## Ba<sub>2</sub>Cl<sub>2</sub>NiO<sub>10</sub>Te<sub>4</sub> (P-1, triclinic)
r²SCAN+U results
shear elastic modulus: 21.7 GPa
Young's modulus: 55.1 GPa
Poisson's ratio ν: 0.27
ρ<sub>calc</sub>: 5.05 g/cm^3
hydrostatic bulk modulus: 37.4 GPa
universal anisotropy: 1.3

## Mn3CrSe6 (R-3)
DFT (r2SCAN) results
shear elastic modulus: 26.3 GPa
Young's modulus: 67.3 GPa
Poisson's ratio ν: 0.28
ρ<sub>calc</sub>: 5.44 g/cm^3
hydrostatic bulk modulus: 50.4 GPa
universal anisotropy: 0.18

## hexagonal perovskite rubidium magnesium hydride
DFT (r2SCAN) results
shear elastic modulus: 27.7 GPa
Young's modulus: 64.4 GPa
Poisson's ratio ν: 0.16
ρ<sub>calc</sub>: 2.63 g/cm^3
hydrostatic bulk modulus: 32.0 GPa
universal anisotropy: 0.12

## C<sub>2</sub>Sc<sub>4</sub>SiSn (P-6m2, hexagonal)
DFT (r2SCAN) results
shear elastic modulus: 74.3 GPa
Young's modulus: 180 GPa
Poisson's ratio ν: 0.21
ρ<sub>calc</sub>: 4.20 g/cm^3
hydrostatic bulk modulus: 105 GPa
universal anisotropy: 0.07